Computed values

As-doped Ga34In2N36 by HSE06 configuration-coordinate curves (equal parabolas), with PBE+U band edges corrected to HSE06 => barrier to hole capture 0.0453 eV
Hg-doped Al8Ga22In6N36 by VASP (HSE06 on PBE+U geometries) => barrier to hole capture 0.315 eV, luminescence energy 1.79 eV
Hg-doped Al2Ga34N36 by VASP (PBE+U) => barrier to hole capture 0.474 eV, DLTS peak temperature 530 K, luminescence energy 2.14 eV
Hg-doped Al17Ga13In6N36 by HSE06 configuration-coordinate curves (equal parabolas), with PBE+U band edges corrected to HSE06 => barrier to hole capture 0.637 eV
As in Ga32In4N36 by HSE06 configuration-coordinate curves (equal parabolas), with PBE+U band edges corrected to HSE06 => barrier to hole capture 0.0253 eV
Zn in Al4Ga32N36 by VASP (PBE+U) => barrier to hole capture 0.0704 eV, luminescence energy 2.55 eV
Zn-doped GaN by HSE06 configuration-coordinate curves (equal parabolas), with PBE+U band edges corrected to HSE06 => barrier to hole capture 0.113 eV
Hg in Al12Ga18In6N36 by HSE06 configuration-coordinate curves (equal parabolas), with PBE+U band edges corrected to HSE06 => barrier to hole capture 0.435 eV
Hg-doped Al4Ga28In4N36 by VASP (PBE+U) => barrier to hole capture 0.321 eV, radiative electron capture coefficient 0.245 10⁻¹³ cm³/s
C-doped Al8Ga28N36 by HSE06 configuration-coordinate curves (equal parabolas), with PBE+U band edges corrected to HSE06 => barrier to hole capture 0.259 eV
Hg-doped Al12Ga20In4N36 by VASP (PBE+U) => barrier to hole capture 0.240 eV, luminescence energy 2.15 eV
(Hg, S) pair in the GaN host by VASP (PBE+U) => barrier to hole capture 0.0710 eV, log10 of the hole capture coefficient -6.96 cm³/s, luminescence energy 2.42 eV
Hg-doped Al14Ga20In2N36 by HSE06 configuration-coordinate curves (equal parabolas), with PBE+U band edges corrected to HSE06 => barrier to hole capture 0.687 eV
(Hg, S) pair in the Ga32In4N36 host by HSE06 configuration-coordinate curves (equal parabolas), with PBE+U band edges corrected to HSE06 => barrier to hole capture 0.0421 eV
Zn-doped Al3Ga33N36 by VASP (PBE+U) => barrier to hole capture 0.0548 eV, log10 of the hole capture coefficient -5.03 cm³/s
Hg in Al5Ga27In4N36 by VASP (PBE+U) => barrier to hole capture 0.260 eV, radiative electron capture coefficient 0.236 10⁻¹³ cm³/s